Calculated properties

1. face-centered cubic Au (100)/cubic CaS (100): r2SCAN+rVV10 minimum interfacial distance 2.69 angstrom, interfacial dipole shift 1.74 eV